{"compound": "V_O containing one H in a-InGaZnO4", "system": "mean over sites", "method": "HSE06 (relaxed in HSE06)", "remark": "a learned potential made the glass; not checked against measurements", "reaction energy per H for filling the vacancy from H2 gas (negative = favorable), charge state 0 when empty and +1 when filled, Fermi level at the CBM [eV]": -0.47, "reaction energy per H for filling the vacancy from H2 gas (negative = favorable), charge state +2 when empty and +1 when filled, Fermi level at the CBM [eV]": -0.51}
{"compound": "low quartz (SiO2)", "system": "vacancy–As complex (V_O–As_Si), charge 0, spin 1/2, about C1 symmetry, nucleus: O with 2 Si at 1.62 to 1.63 Å, 1.63 Å from the atom with the most spin", "method": "DD-PBE0 on HSE06 geometries", "¹⁷O A_iso [MHz]": -71.5, "axial component of the ¹⁷O hyperfine tensor, (A∥ − A_iso)/2 [MHz]": -5.77, "CQ(¹⁷O) [MHz]": -5.63, "spin-up minus spin-down electron count in the atom's Voronoi cell [electrons]": 0.040}